First-principles data

r2SCAN+rVV10 gives the reaction N2H4 → NHNH2* + H* (dissociative adsorption) on clean m-HfO2(-111) (1.31 nm² surface cell) (remark: charges from the smooth valence density) a QTAIM charge on the reacting Hf atom at the transition state of 2.61 e, a QTAIM charge on the reacting O atom at the transition state of -1.33 e, a QTAIM charge on the reacting N atom at the transition state of -0.95 e and a QTAIM charge on the reacting H atom at the transition state of 0.61 e.